DFT results

Q: What does r2SCAN give for a F-for-O substitution (F_O) in baddeleyite-type hafnium oxide (net charge -1, oxygen site of coordination number 3, defect symmetry C1)?
A: The average F–Hf bond length over 2 bonds to the defect F is 2.199 Å and the total spin moment m_spin is 0 Bohr magnetons.